alpha-Al2O3 (R-3c), C on Al's site next to interstitial O, charge 0, spin 1/2, about C1 symmetry, nucleus: Al with 6 O at 1.80 to 2.02 Å, 1.86 Å from the atom with the most spin / HSE06 (remark: this charge is never the stable one; the sign means little, as η is near 1) / aluminum-27 nuclear quadrupole coupling eQV_zz/h 7.71 MHz / quadrupole asymmetry parameter 0.97